Compound & Case & Method & Remark & net atomic charge on the attacked Al (Bader) [e] & Bader charge on the leaving O atom [e] & net Bader charge on the reacting molecule's attacking H [e] & net Bader charge on the transferring H [e] \\
\hline
amorphous Al2O3 & reaction Al-O + H2 → Al-H + H-O of one molecule with one Al-O bond, at one 1.72 Å bond picked for a low transition state, with the attacked Al bonded to 4 O, and the leaving O to 3 Al at angles of 127° and 148° to the bond, with the molecule beside it, before it reacts & r2SCAN+rVV10 & a learned potential made the glass; other bonds change too & 2.47 & -1.62 & -0.08 & 0.05 \\